Calculated properties

a Ga dangling bond (backed by three N) with Mg in place of the Ga near the interface of Al2O3 on Al0.25Ga0.75N(0001), 0.8 Å into the Al0.25Ga0.75N from interface 1, the Ga face, (0001), of Al0.25Ga0.75N against Al2O3 | hybrid DFT (HSE06) (remark: one site in one model; a hybrid's energy for a metal is a doubtful reference; not checked against measurements) | passivation reaction energy (negative if exothermic) exchanging atoms with hcp Mg and α-Ga (Fermi level at mid-gap of Al0.25Ga0.75N) -0.77 eV